Computed values

HfNi2As2 [P-3m1] by DFT-HSE06 → E_f -0.68 eV atom⁻¹
NbNi8 [I4/mmm] by MACE-MPA-0 (machine-learned potential) → E_f -0.13 eV atom⁻¹
Mo2IrRh [P4/mmm] by AM05 → E_f -0.26 eV atom⁻¹
NbPt [P4/mmm] by PET-OMat-S (machine-learned potential) → E_f -0.64 eV atom⁻¹